Computed values

## wurtzite AlN (space group P63mc), B on Al's site next to Y on Al's site, charge 0, Cs symmetry
HSE06 at r2SCAN's lattice results
shortest B–N bond length at the defect: 1.470 Å